Simulation summary

Crystal, Case, Functional, Mean Zn-N bond length [Å], Mean Zn-C bond length [Å], Shortest intermolecular carbon–carbon contact distance [Å], Shortest intermolecular nitrogen–nitrogen contact distance [Å], Smallest intermolecular N–C separation [Å], Smallest intermolecular Zn–C separation [Å]
solid Zn(C8H11N2)(tBu) (C8H11N2 has SMILES CC(C)N=Cc1ccc[n-]1), "P21/c phase, molecular solid, 4 formula units in each primitive cell", rev-vdW-DF2, 2.047, 1.990, 3.27, 3.10, 3.21, 2.80